DFT results

| Formula | Space group | System | Theory | Result |
|---|---|---|---|---|
| U₂BiSbTe₂ | P2₁/m | 2 + 2 superlattice | MACE-MPA-0 (machine-learned potential) | shear modulus (Hill average) 32.37 GPa; Young's modulus (Hill average) 82.18 GPa; Poisson's ratio (Hill average) 0.270; longitudinal speed of sound in a polycrystal 3.182 km/s; transverse speed of sound in a polycrystal 1.787 km/s; elastic Debye temperature 192.7 K |
| Fe4MnCoPt4Ni2 | P4mm | 1 + 1 superlattice | MACE-MPA-0 (machine-learned potential) | shear modulus (Hill average) 90.18 GPa; Young's modulus (Hill average) 235.6 GPa; elastic constant C11 331.7 GPa; elastic constant C12 92.20 GPa; elastic constant C13 172.3 GPa; elastic constant C33 293.1 GPa |
| Pd6AlIn | Fm-3m | 1 + 1 superlattice | PET-OMat-S (machine-learned potential) | shear modulus (Hill average) 37.43 GPa; Young's modulus (Hill average) 103.3 GPa; Poisson's ratio (Hill average) 0.381; longitudinal speed of sound in a polycrystal 4.335 km/s; transverse speed of sound in a polycrystal 1.904 km/s; elastic Debye temperature 255.6 K |
| intermetallic CaCuAuSn₂ | P2/m | 1 + 1 superlattice | PET-MAD-S 1.6 (machine-learned potential) | shear modulus (Hill average) 20.68 GPa; Young's modulus (Hill average) 56.31 GPa; Poisson's ratio (Hill average) 0.362; longitudinal speed of sound in a polycrystal 3.496 km/s; transverse speed of sound in a polycrystal 1.627 km/s; elastic Debye temperature 192.2 K |